Relaxed structures from a DFT study of C on O's site in a stack of monoclinic HfO2(010) between TiN(001) electrodes with 3.7 more O per nm²

They can include metastable forms and reference structures, such as a clean host or a free molecule. Learned potentials proposed many of the starting structures, and made any amorphous part.

A periodic cell (CHf56N60O119Ti60), relaxed in r2SCAN:
296
Lattice="10.59 0 0 3.6134 10.0883 0 -0.6001 1.0899 30.2853" pbc="T T T"
N 8.734 0.365 0.053
N 4.652 1.223 0.105
N 11.12 2.072 0.103
N 7.003 2.901 0.105
N 2.912 3.763 0.067
N 9.374 4.552 0.124
N 11.776 6.226 0.078
N 7.639 7.103 0.092
N 3.502 7.983 0.069
N 9.996 8.764 0.138
N 5.89 9.671 0.095
N 5.283 5.449 0.159
N 6.703 0.803 2.125
N 2.586 1.652 2.122
N 9.068 2.478 2.126
N 4.951 3.322 2.123
N 11.44 4.161 2.126
N 7.322 5.004 2.149
N 3.218 5.86 2.121
N 9.692 6.668 2.119
N 5.58 7.551 2.108
N 12.052 8.357 2.112
N 7.949 9.21 2.144
N 3.828 10.061 2.112
Ti 8.758 0.371 2.163
Ti 4.65 1.207 2.184
Ti 11.12 2.069 2.159
Ti 7.008 2.915 2.19
Ti 2.895 3.756 2.173
Ti 9.383 4.568 2.185
Ti 5.278 5.443 2.197
Ti 11.753 6.25 2.183
Ti 7.634 7.109 2.193
Ti 3.519 7.973 2.177
Ti 9.996 8.774 2.192
Ti 5.886 9.651 2.177
Ti 4.952 3.321 4.249
Ti 5.58 7.546 4.238
Ti 12.053 8.377 4.247
N 8.757 0.383 4.274
Ti 6.705 0.799 4.276
N 4.644 1.225 4.277
Ti 2.582 1.654 4.278
N 11.123 2.068 4.277
Ti 9.073 2.475 4.27
N 7.012 2.902 4.283
N 2.901 3.752 4.269
Ti 11.442 4.16 4.302
N 9.381 4.579 4.274
Ti 7.322 4.993 4.3
N 5.269 5.432 4.274
Ti 3.217 5.858 4.271
N 11.747 6.269 4.267
Ti 9.687 6.678 4.26
N 7.634 7.107 4.265
N 3.522 7.96 4.265
N 10.002 8.786 4.278
Ti 7.949 9.217 4.292
N 5.889 9.638 4.269
Ti 3.831 10.066 4.292
Ti 5.268 5.429 6.346
Ti 7.623 7.101 6.338
Ti 8.76 0.374 6.382
N 6.701 0.796 6.427
Ti 4.634 1.241 6.37
N 2.585 1.651 6.437
Ti 0.538 2.082 6.402
N 9.073 2.48 6.44
Ti 7.006 2.885 6.373
N 4.955 3.327 6.403
Ti 2.913 3.763 6.361
N 11.443 4.182 6.427
Ti 9.38 4.574 6.362
N 7.321 4.988 6.428
N 3.213 5.87 6.418
Ti 11.746 6.291 6.351
N 9.685 6.681 6.411
N 5.581 7.535 6.391
Ti 3.526 7.969 6.354
N 12.054 8.375 6.416
Ti 10.004 8.784 6.364
N 7.949 9.216 6.424
Ti 5.897 9.627 6.359
N 3.837 10.063 6.426
N 8.761 0.371 8.429
N 2.912 3.781 8.417
N 5.265 5.438 8.441
N 11.722 6.318 8.448
N 7.621 7.089 8.376
N 3.532 7.98 8.418
N 5.901 9.645 8.448
N 4.635 1.223 8.457
N 7.003 2.86 8.475
N 9.398 4.566 8.457
N 9.993 8.769 8.471
Ti 6.732 0.832 8.582
Ti 2.561 1.611 8.567
N 0.552 2.103 8.578
Ti 9.135 2.501 8.616
Ti 11.488 4.269 8.557
Ti 7.291 4.934 8.57
Ti 3.254 5.947 8.58
Ti 9.628 6.636 8.561
Ti 5.684 7.512 8.637
Ti 7.966 9.254 8.569
Ti 3.813 9.984 8.576
Ti 4.863 3.343 8.659
Ti 11.973 8.35 8.697
O 9.264 6.657 10.447
O 5.797 7.593 10.44
O 4.844 3.295 10.463
O 11.786 4.336 10.522
O 7.319 4.56 10.467
O 3.22 6.353 10.463
O 8.16 9.309 10.516
O 3.61 9.86 10.534
O 6.977 0.844 10.551
O 2.352 1.56 10.631
O 9.264 2.273 10.579
O 11.745 8.542 10.596
Hf 0.633 2.529 11.242
Hf 6.495 2.726 11.364
Hf 9.797 8.367 11.432
Hf 4.205 8.027 11.476
Hf 12.425 10.429 11.627
Hf 7.127 10.504 11.895
Hf 2.603 5.185 11.998
Hf 8.122 5.619 11.967
O 5.151 1.487 12.466
O 10.404 1.429 12.719
O 4.168 6.502 12.78
O 9.606 6.798 12.824
O 5.632 9.143 12.764
O 6.594 4.096 12.924
O 2.963 9.042 12.932
O 10.996 9.258 12.919
O 7.733 1.691 12.956
O 1.222 3.829 12.973
O 9.171 4.259 12.985
O 3.82 4.048 13.121
O 8.358 9.149 13.05
O 12.213 6.455 13.183
O 6.892 6.598 13.177
O 2.575 1.417 13.411
Hf 5.284 5.367 13.993
Hf 10.614 5.4 14.009
Hf 4.451 10.429 14.034
Hf 9.741 10.532 13.989
Hf 7.977 3.211 14.408
Hf 7.07 8.185 14.432
Hf 12.358 8.182 14.428
Hf 2.662 3.104 14.56
O 6.257 2.156 15.063
O 5.403 7.095 15.177
O 10.727 7.094 15.221
O 1.039 1.966 15.35
O 3.213 9.502 15.45
O 9.373 4.532 15.529
O 5.87 9.537 15.546
O 8.518 9.635 15.53
O 11.139 9.582 15.501
O 9.003 1.99 15.643
O 1.411 4.512 15.55
O 4.103 4.532 15.573
O 6.765 4.564 15.556
O 2.726 7.069 15.849
O 8.046 7.153 15.854
O 3.713 2.064 16.011
Hf 10.533 3.127 16.596
Hf 5.406 3.211 16.606
Hf 4.393 8.151 16.587
Hf 9.74 8.206 16.575
Hf 2.663 5.383 17.047
Hf 7.073 10.403 16.981
Hf 12.328 10.492 16.993
Hf 7.958 5.475 17.076
O 5.715 1.529 17.763
O 4.316 6.498 17.776
O 9.64 6.533 17.769
O 10.278 1.508 17.875
C 7.274 1.686 17.975
O 1.215 4.007 18.081
O 6.474 4.231 18.103
O 10.98 9.01 18.09
O 3.01 9.083 18.122
O 5.642 9.085 18.065
O 3.885 4.01 18.171
O 9.141 4.074 18.156
O 8.307 9.191 18.172
O 2.584 1.425 18.464
O 1.71 6.449 18.494
O 6.987 6.589 18.474
Hf 10.572 5.404 19.197
Hf 5.262 5.462 19.224
Hf 4.424 10.462 19.177
Hf 9.787 10.334 19.296
Hf 2.599 3.144 19.617
Hf 7.783 3.116 19.571
Hf 7.031 8.232 19.65
Hf 12.366 8.168 19.598
O 0.906 2.072 20.328
O 10.633 7.128 20.334
O 6.171 2.017 20.421
O 5.351 7.155 20.366
O 3.184 9.575 20.648
O 1.367 4.523 20.734
O 4.009 4.542 20.684
O 6.642 4.519 20.745
O 9.329 4.571 20.704
O 5.802 9.61 20.737
O 8.451 9.557 20.733
O 11.144 9.567 20.724
O 8.863 2.051 20.956
O 3.525 2.079 21.081
O 2.705 7.108 21.059
O 7.981 7.112 21.07
Hf 10.516 3.152 21.742
Hf 5.213 3.15 21.793
Hf 9.678 8.147 21.807
Hf 4.369 8.206 21.783
Hf 2.615 5.401 22.214
Hf 7.915 5.415 22.21
Hf 7.06 10.461 22.23
Hf 12.379 10.5 22.202
O -0.151 1.471 22.96
O 5.09 1.497 23.018
O 4.289 6.504 22.974
O 9.586 6.497 22.991
O 1.189 3.998 23.276
O 3.819 4.02 23.304
O 6.471 4.035 23.309
O 9.147 4.043 23.317
O 2.975 9.091 23.276
O 5.625 9.059 23.262
O 8.28 9.079 23.285
O 10.943 9.076 23.253
O 7.769 1.517 23.559
O 1.604 6.497 23.576
O 6.937 6.496 23.631
O 2.459 1.416 23.674
Hf 9.752 10.456 24.32
Hf 5.265 5.429 24.362
Hf 10.588 5.387 24.379
Hf 4.399 10.401 24.375
Hf 2.603 3.098 24.799
Hf 7.915 3.203 24.792
Hf 7.084 8.216 24.82
Hf 12.36 8.167 24.791
O 10.761 7.097 25.637
O 6.412 1.931 25.704
O 5.476 7.004 25.651
O 8.569 9.523 25.745
O 1.038 1.816 25.829
O 3.988 4.46 25.776
O 3.23 9.323 25.788
O 11.191 9.677 25.827
O 1.344 4.342 25.888
O 9.352 4.562 25.861
O 5.795 9.514 25.852
O 9.031 2.086 26.027
O 2.775 6.795 25.978
O 8.202 7.071 26.023
O 6.682 4.442 26.052
O 3.645 2.021 26.276
Hf 9.771 8.348 26.828
Hf 5.211 3.137 26.941
Hf 4.246 7.99 26.853
Hf 10.488 3.142 27.193
Hf 7.931 1.046 27.387
Hf 2.537 5.256 27.378
Hf 8.11 5.576 27.355
Hf 5.926 10.881 27.388
O 9.868 1.27 28.239
O 11.184 5.054 28.214
O 6.326 2.023 28.282
O 1.706 2.599 28.258
O 8.704 3.764 28.272
O 4.141 4.28 28.312
O 5.016 9.11 28.332
O 11.072 9.36 28.293
O 6.51 6.026 28.374
O 3.057 6.971 28.362
O 9.101 7.235 28.364
O 7.517 10.351 28.381
Ti 10.935 5.269 30.111
Ti 3.137 11.13 30.148
Ti 6.613 6.114 30.185
Ti 5.016 8.717 30.249
Ti 11.395 9.382 30.242
Ti 7.452 10.285 30.186
Ti 6.131 1.933 30.275
Ti 1.953 2.681 30.254
Ti 8.489 3.643 30.254
Ti 4.332 4.365 30.281
Ti 2.677 7.002 30.258
Ti 9.053 7.676 30.262

A periodic cell (CHf56N60O119Ti60, net moment 1 μB), relaxed in r2SCAN:
296
Lattice="10.59 0 0 3.6134 10.0883 0 -0.6001 1.0899 30.2853" pbc="T T T"
N 8.747 0.36 0.067
N 4.666 1.218 0.108
N 11.133 2.067 0.103
N 7.015 2.898 0.107
N 2.924 3.76 0.08
N 9.389 4.55 0.135
N 11.789 6.223 0.083
N 7.651 7.099 0.096
N 3.513 7.979 0.071
N 10.008 8.756 0.142
N 5.9 9.667 0.103
N 5.294 5.446 0.164
N 6.716 0.796 2.121
N 2.6 1.646 2.113
N 9.081 2.474 2.117
N 4.965 3.317 2.12
N 11.454 4.157 2.123
N 7.335 4.999 2.149
N 3.231 5.854 2.121
N 9.705 6.662 2.12
N 5.593 7.545 2.108
N 12.065 8.351 2.112
N 7.962 9.204 2.144
N 3.841 10.053 2.11
Ti 8.773 0.363 2.167
Ti 4.661 1.202 2.186
Ti 11.133 2.063 2.164
Ti 7.024 2.909 2.19
Ti 2.905 3.751 2.175
Ti 9.397 4.565 2.188
Ti 5.291 5.437 2.199
Ti 11.765 6.243 2.187
Ti 7.647 7.104 2.194
Ti 3.531 7.969 2.179
Ti 10.011 8.768 2.192
Ti 5.899 9.642 2.176
Ti 4.967 3.315 4.247
Ti 5.595 7.537 4.241
Ti 12.066 8.368 4.248
N 8.771 0.375 4.27
Ti 6.72 0.79 4.271
N 4.659 1.217 4.269
Ti 2.598 1.644 4.265
N 11.137 2.059 4.268
Ti 9.088 2.468 4.251
N 7.028 2.894 4.277
N 2.915 3.745 4.261
Ti 11.455 4.155 4.291
N 9.395 4.571 4.275
Ti 7.337 4.986 4.297
N 5.283 5.424 4.274
Ti 3.231 5.851 4.272
N 11.76 6.261 4.269
Ti 9.7 6.671 4.266
N 7.648 7.098 4.265
N 3.536 7.952 4.263
N 10.016 8.778 4.277
Ti 7.964 9.207 4.291
N 5.903 9.629 4.261
Ti 3.843 10.055 4.285
Ti 2.92 3.754 6.347
Ti 5.284 5.419 6.345
Ti 7.641 7.086 6.34
Ti 5.907 9.614 6.348
Ti 8.774 0.373 6.373
N 6.717 0.789 6.425
Ti 4.657 1.233 6.353
N 2.601 1.638 6.418
Ti 0.545 2.071 6.371
N 9.09 2.47 6.427
Ti 7.032 2.882 6.362
N 4.969 3.319 6.394
N 11.456 4.172 6.427
Ti 9.4 4.554 6.36
N 7.338 4.978 6.43
N 3.226 5.861 6.419
Ti 11.755 6.279 6.352
N 9.7 6.668 6.418
N 5.596 7.524 6.389
Ti 3.534 7.958 6.35
N 12.067 8.366 6.415
Ti 10.025 8.772 6.363
N 7.966 9.206 6.419
N 3.85 10.049 6.42
N 8.774 0.368 8.434
N 4.652 1.217 8.432
N 7.032 2.857 8.432
N 2.923 3.766 8.396
N 5.279 5.424 8.443
N 7.637 7.077 8.375
N 3.542 7.972 8.403
N 5.916 9.625 8.43
N 0.571 2.073 8.469
N 9.418 4.543 8.467
N 11.732 6.3 8.456
N 10.006 8.763 8.456
Ti 7.988 9.25 8.548
Ti 6.755 0.852 8.582
Ti 2.574 1.592 8.556
Ti 4.864 3.336 8.641
Ti 11.514 4.237 8.591
Ti 7.304 4.902 8.585
Ti 3.264 5.943 8.573
Ti 9.64 6.612 8.574
Ti 5.705 7.502 8.639
Ti 3.825 9.969 8.58
Ti 9.183 2.487 8.703
Ti 11.972 8.348 8.723
O 4.796 3.268 10.441
O 5.815 7.587 10.441
O 7.006 0.945 10.55
O 2.381 1.497 10.53
O 1.257 4.251 10.519
O 7.301 4.497 10.484
O 3.222 6.383 10.457
O 9.255 6.635 10.454
O 8.186 9.33 10.506
O 3.608 9.83 10.531
O 9.447 2.262 10.578
O 11.705 8.554 10.595
Hf 0.795 2.482 11.458
Hf 6.379 2.725 11.458
Hf 4.226 8.039 11.489
Hf 9.773 8.342 11.467
Hf 12.418 10.461 11.645
Hf 7.113 10.471 11.882
Hf 2.566 5.258 11.998
Hf 8.072 5.605 11.979
O 5.062 1.497 12.544
O 10.272 1.416 12.774
O 4.127 6.532 12.802
O 9.543 6.803 12.841
O 5.637 9.169 12.757
O 2.95 9.038 12.926
O 10.976 9.274 12.914
O 7.668 1.71 12.984
O 1.144 3.934 12.984
O 6.532 4.109 12.965
O 9.099 4.272 13.03
O 8.335 9.148 13.046
O 2.308 1.599 13.095
O 3.765 4.086 13.088
O 12.15 6.502 13.173
O 6.849 6.607 13.172
Hf 5.246 5.384 14.021
Hf 10.552 5.427 14.043
Hf 4.415 10.406 14.033
Hf 9.727 10.506 14.043
Hf 12.335 8.186 14.442
Hf 2.576 3.149 14.511
Hf 7.924 3.212 14.464
Hf 7.07 8.177 14.473
O 6.225 2.12 15.14
O 0.929 2.029 15.192
O 5.391 7.107 15.181
O 10.707 7.107 15.226
O 3.215 9.487 15.439
O 9.334 4.525 15.543
O 5.866 9.577 15.503
O 8.502 9.595 15.521
O 11.128 9.596 15.504
O 1.376 4.53 15.562
O 4.042 4.525 15.56
O 6.697 4.553 15.578
O 8.878 2.028 15.792
O 3.584 2.039 15.855
O 2.713 7.084 15.86
O 8.021 7.109 15.867
Hf 10.535 3.108 16.617
Hf 5.266 3.162 16.624
Hf 4.413 8.161 16.602
Hf 9.715 8.2 16.619
Hf 7.115 10.449 17.045
Hf 12.412 10.415 17.019
Hf 2.646 5.407 17.058
Hf 7.957 5.42 17.078
O 0.01 1.353 17.634
O 5.192 1.448 17.729
O 4.357 6.464 17.736
O 9.648 6.492 17.751
O 1.219 4.009 18.084
O 6.506 4.053 18.109
O 3.041 9.03 18.143
O 10.979 8.974 18.071
O 5.684 9.067 18.056
O 8.317 9.069 18.145
O 3.864 4.011 18.164
O 9.175 4.067 18.178
O 2.589 1.415 18.531
C 7.905 1.474 18.487
O 1.723 6.455 18.524
O 7.007 6.489 18.516
Hf 5.282 5.421 19.216
Hf 10.582 5.412 19.202
Hf 4.445 10.45 19.174
Hf 9.768 10.514 19.186
Hf 2.578 3.146 19.627
Hf 7.047 8.22 19.626
Hf 12.32 8.21 19.614
Hf 7.861 3.195 19.672
O 0.832 2.092 20.292
O 10.616 7.13 20.335
O 5.312 7.157 20.31
O 6.102 2.12 20.379
O 3.983 4.554 20.671
O 9.318 4.58 20.715
O 3.161 9.6 20.66
O 5.805 9.593 20.735
O 8.444 9.59 20.702
O 1.352 4.526 20.756
O 6.594 4.607 20.818
O 11.105 9.588 20.752
O 3.467 2.116 21.138
O 8.805 2.122 21.126
O 2.675 7.136 21.081
O 7.971 7.137 21.086
Hf 5.194 3.183 21.808
Hf 10.519 3.15 21.777
Hf 4.369 8.205 21.758
Hf 9.673 8.205 21.771
Hf 2.609 5.42 22.204
Hf 7.919 5.453 22.23
Hf 7.07 10.457 22.208
Hf 12.371 10.482 22.21
O -0.121 1.461 22.972
O 5.115 1.501 23.001
O 4.308 6.505 22.953
O 9.601 6.528 22.989
O 1.19 4.002 23.298
O 3.811 4.042 23.317
O 6.468 4.033 23.349
O 9.152 4.066 23.337
O 2.986 9.084 23.288
O 5.633 9.055 23.257
O 8.288 9.091 23.287
O 10.946 9.075 23.272
O 7.792 1.5 23.613
O 1.62 6.496 23.599
O 2.487 1.401 23.701
O 6.94 6.504 23.657
Hf 9.752 10.463 24.32
Hf 5.258 5.442 24.363
Hf 10.584 5.413 24.373
Hf 4.411 10.394 24.369
Hf 2.603 3.102 24.79
Hf 7.919 3.207 24.787
Hf 7.089 8.231 24.814
Hf 12.363 8.179 24.791
O 6.421 1.928 25.728
O 5.48 7.008 25.66
O 10.768 7.102 25.652
O 1.044 1.814 25.839
O 3.995 4.462 25.787
O 3.23 9.334 25.798
O 8.57 9.531 25.751
O 11.19 9.677 25.841
O 1.35 4.337 25.903
O 9.364 4.571 25.873
O 5.797 9.507 25.863
O 9.039 2.101 26.043
O 2.783 6.803 25.986
O 8.203 7.083 26.031
O 6.692 4.443 26.075
O 3.654 2.026 26.283
Hf 9.769 8.35 26.83
Hf 5.219 3.14 26.945
Hf 4.254 8.003 26.853
Hf 10.5 3.149 27.18
Hf 8.1 5.571 27.337
Hf 7.927 1.043 27.368
Hf 2.555 5.263 27.363
Hf 5.946 10.887 27.375
O 9.866 1.265 28.244
O 11.209 5.059 28.224
O 6.337 2.024 28.294
O 1.711 2.588 28.27
O 8.723 3.78 28.285
O 4.148 4.28 28.321
O 5.028 9.114 28.342
O 11.078 9.361 28.304
O 6.515 6.031 28.383
O 3.076 6.971 28.371
O 9.11 7.23 28.372
O 7.532 10.346 28.384
Ti 10.947 5.266 30.1
Ti 3.149 11.126 30.126
Ti 1.961 2.675 30.245
Ti 8.505 3.643 30.246
Ti 6.626 6.111 30.188
Ti 5.027 8.71 30.242
Ti 11.408 9.376 30.233
Ti 7.466 10.278 30.185
Ti 6.144 1.931 30.27
Ti 4.344 4.362 30.277
Ti 2.69 6.999 30.254
Ti 9.066 7.671 30.252

A periodic cell (CHf56N60O119Ti60), relaxed in r2SCAN:
296
Lattice="10.59 0 0 3.6134 10.0883 0 -0.6001 1.0899 30.2853" pbc="T T T"
N 8.736 0.367 0.049
Ti 4.935 3.281 -0.002
N 4.653 1.227 0.105
N 11.122 2.076 0.108
N 7.005 2.905 0.106
N 2.914 3.767 0.07
N 9.373 4.556 0.126
N 11.777 6.228 0.085
N 7.64 7.106 0.097
N 3.504 7.985 0.075
N 9.997 8.767 0.142
N 5.893 9.675 0.094
N 5.285 5.452 0.164
N 6.703 0.806 2.126
N 2.586 1.656 2.123
N 9.068 2.482 2.127
N 4.952 3.326 2.124
N 11.44 4.165 2.127
N 3.218 5.862 2.124
N 9.692 6.671 2.122
N 5.58 7.554 2.112
N 12.051 8.361 2.117
N 7.948 9.214 2.146
N 3.828 10.064 2.114
Ti 8.756 0.374 2.164
Ti 4.65 1.211 2.185
Ti 11.119 2.073 2.161
Ti 7.008 2.918 2.191
Ti 2.896 3.759 2.176
Ti 9.38 4.571 2.187
N 7.322 5.007 2.151
Ti 5.279 5.446 2.2
Ti 11.752 6.253 2.187
Ti 7.633 7.113 2.195
Ti 3.52 7.975 2.181
Ti 9.994 8.778 2.195
Ti 5.888 9.654 2.179
Ti 4.95 3.325 4.249
Ti 5.578 7.549 4.24
Ti 12.05 8.381 4.248
N 8.755 0.386 4.274
Ti 6.703 0.802 4.276
N 4.642 1.228 4.277
Ti 2.58 1.658 4.278
N 11.12 2.071 4.278
Ti 9.07 2.478 4.271
N 7.01 2.905 4.283
N 2.899 3.756 4.269
Ti 11.439 4.163 4.301
N 9.379 4.582 4.275
Ti 7.319 4.996 4.302
N 5.267 5.435 4.275
Ti 3.215 5.862 4.274
N 11.744 6.272 4.269
Ti 9.684 6.683 4.262
N 7.631 7.111 4.266
N 3.52 7.964 4.267
N 9.999 8.789 4.28
Ti 7.947 9.221 4.294
N 5.887 9.642 4.269
Ti 3.828 10.069 4.29
Ti 5.265 5.431 6.346
Ti 7.619 7.104 6.338
Ti 8.755 0.377 6.383
N 6.696 0.799 6.428
Ti 4.63 1.246 6.369
N 2.58 1.654 6.434
Ti 11.122 2.085 6.398
N 9.068 2.483 6.439
Ti 7.004 2.888 6.373
N 4.951 3.33 6.402
Ti 2.908 3.765 6.359
N 11.438 4.185 6.425
Ti 9.375 4.577 6.361
N 7.317 4.991 6.428
N 3.208 5.873 6.417
Ti 11.74 6.295 6.35
N 9.681 6.685 6.411
N 5.576 7.539 6.391
Ti 3.521 7.973 6.354
N 12.049 8.379 6.416
Ti 10.001 8.787 6.365
N 7.945 9.22 6.423
Ti 5.891 9.631 6.358
N 3.832 10.066 6.426
N 8.754 0.374 8.429
N 2.906 3.783 8.412
N 5.259 5.439 8.44
N 11.715 6.322 8.446
N 7.614 7.092 8.372
N 3.527 7.985 8.414
N 5.894 9.647 8.447
N 4.629 1.228 8.452
N 6.998 2.863 8.472
N 9.391 4.569 8.458
N 9.987 8.773 8.477
Ti 6.727 0.836 8.58
Ti 2.553 1.617 8.565
N 0.544 2.105 8.573
Ti 9.128 2.504 8.618
Ti 11.48 4.271 8.554
Ti 7.285 4.935 8.569
Ti 3.249 5.948 8.571
Ti 9.622 6.64 8.559
Ti 5.678 7.514 8.636
Ti 7.956 9.261 8.56
Ti 3.808 9.987 8.576
Ti 4.857 3.344 8.655
Ti 11.969 8.354 8.698
O 9.248 6.668 10.438
O 5.794 7.586 10.44
O 4.83 3.291 10.46
O 11.779 4.337 10.507
O 7.296 4.559 10.469
O 3.216 6.364 10.452
O 8.143 9.326 10.506
O 3.597 9.859 10.537
O 6.965 0.849 10.562
O 2.341 1.565 10.616
O 9.257 2.276 10.577
O 11.743 8.547 10.594
Hf 0.623 2.531 11.247
Hf 6.471 2.731 11.375
Hf 9.784 8.388 11.408
Hf 4.206 8.035 11.477
Hf 12.414 10.437 11.634
Hf 7.115 10.515 11.888
Hf 2.582 5.206 11.978
Hf 8.087 5.64 11.957
O 5.128 1.499 12.477
O 10.375 1.429 12.712
O 4.143 6.513 12.777
O 9.581 6.818 12.8
O 5.629 9.151 12.752
O 1.173 3.861 12.946
O 6.544 4.094 12.937
O 10.983 9.265 12.907
O 7.71 1.698 12.987
O 9.115 4.276 12.982
O 2.965 9.05 12.955
O 8.343 9.158 13.036
O 3.781 4.065 13.108
O 12.187 6.478 13.158
O 6.871 6.606 13.18
O 2.52 1.445 13.372
Hf 5.257 5.379 14.003
Hf 10.574 5.434 13.968
Hf 4.444 10.428 14.026
Hf 9.717 10.524 13.992
Hf 7.909 3.226 14.425
Hf 7.05 8.211 14.44
Hf 12.337 8.173 14.419
Hf 2.599 3.136 14.522
O 6.202 2.135 15.107
O 5.392 7.111 15.158
O 10.698 7.111 15.198
O 0.902 2.031 15.262
O 1.377 4.565 15.533
O 9.33 4.573 15.485
O 3.201 9.547 15.485
O 5.853 9.569 15.547
O 8.488 9.628 15.511
O 11.115 9.581 15.487
O 4.057 4.528 15.566
O 6.701 4.568 15.567
O 8.812 2.087 15.843
O 2.73 7.098 15.842
O 8.023 7.151 15.852
O 3.579 2.078 15.95
Hf 10.528 3.246 16.542
Hf 5.287 3.15 16.629
Hf 4.443 8.161 16.617
Hf 9.7 8.232 16.565
Hf 12.437 10.373 16.949
Hf 2.681 5.425 17.041
Hf 7.952 5.457 17.044
Hf 7.086 10.461 17.063
O 5.291 1.406 17.739
O 4.395 6.438 17.728
O 9.658 6.553 17.738
O 10.351 1.556 17.753
O 6.589 3.999 18.097
O 1.236 4.056 18.061
O 9.206 4.129 18.112
O 3.064 8.961 18.076
O 5.653 9.084 18.091
O 10.952 9.227 18.059
O 3.9 4.002 18.172
O 8.291 9.065 18.158
O 2.463 1.458 18.462
O 7.002 6.486 18.493
O 12.317 6.526 18.48
C 9.159 1.397 18.775
Hf 5.326 5.372 19.21
Hf 10.622 5.468 19.174
Hf 4.285 10.507 19.249
Hf 9.678 10.392 19.262
Hf 2.587 3.142 19.621
Hf 8.072 3.143 19.614
Hf 6.99 8.203 19.621
Hf 12.361 8.26 19.622
O 6.309 2.078 20.202
O 5.321 7.109 20.324
O 10.632 7.192 20.295
O 0.901 2.09 20.409
O 1.382 4.548 20.74
O 4.033 4.521 20.671
O 9.353 4.562 20.652
O 3.168 9.537 20.74
O 8.441 9.576 20.659
O 11.107 9.634 20.743
O 6.657 4.558 20.787
O 5.788 9.582 20.752
O 3.605 2.051 21.012
O 2.683 7.118 21.063
O 7.98 7.135 21.078
O 8.747 2.223 21.321
Hf 5.285 3.141 21.737
Hf 10.539 3.163 21.835
Hf 4.391 8.172 21.785
Hf 9.684 8.18 21.797
Hf 2.643 5.404 22.211
Hf 7.932 5.431 22.217
Hf 7.07 10.46 22.206
Hf 12.385 10.498 22.249
O 5.201 1.453 22.898
O -0.089 1.451 22.993
O 4.322 6.474 22.961
O 9.641 6.509 22.955
O 1.228 4.005 23.305
O 3.869 3.978 23.274
O 6.508 4.005 23.313
O 5.646 9.041 23.271
O 3.004 9.076 23.319
O 8.286 9.082 23.255
O 10.959 9.07 23.269
O 9.183 4.091 23.361
O 1.647 6.49 23.604
O 6.966 6.48 23.639
O 2.527 1.403 23.679
O 7.836 1.469 23.684
Hf 9.772 10.467 24.329
Hf 5.291 5.397 24.358
Hf 10.611 5.413 24.399
Hf 4.433 10.374 24.393
Hf 2.627 3.097 24.802
Hf 7.934 3.21 24.812
Hf 7.095 8.216 24.812
Hf 12.381 8.174 24.812
O 5.481 6.999 25.627
O 10.767 7.109 25.647
O 6.389 1.953 25.692
O 8.577 9.522 25.728
O 1.057 1.814 25.83
O 4.002 4.457 25.762
O 3.252 9.322 25.821
O 1.358 4.34 25.9
O 9.374 4.573 25.887
O 5.821 9.505 25.87
O 11.198 9.685 25.854
O 2.782 6.794 26
O 8.21 7.074 26.027
O 9.035 2.099 26.067
O 6.696 4.451 26.062
O 3.649 2.025 26.296
Hf 9.774 8.361 26.834
Hf 4.269 7.972 26.863
Hf 5.22 3.138 26.95
Hf 10.5 3.151 27.202
Hf 7.955 1.045 27.423
Hf 2.536 5.254 27.394
Hf 8.122 5.584 27.366
Hf 5.923 10.883 27.401
O 11.184 5.063 28.223
O 9.895 1.267 28.253
O 6.333 2.02 28.284
O 1.719 2.613 28.264
O 8.709 3.766 28.285
O 4.149 4.292 28.313
O 5.025 9.104 28.341
O 11.079 9.355 28.309
O 6.512 6.042 28.373
O 3.064 6.971 28.375
O 9.105 7.246 28.37
O 7.522 10.348 28.383
Ti 10.935 5.274 30.122
Ti 6.615 6.119 30.186
Ti 7.453 10.287 30.188
Ti 3.144 11.131 30.162
Ti 6.131 1.934 30.28
Ti 1.957 2.686 30.257
Ti 8.49 3.647 30.255
Ti 2.677 7.006 30.262
Ti 9.054 7.682 30.267
Ti 5.016 8.717 30.253
Ti 11.399 9.383 30.252
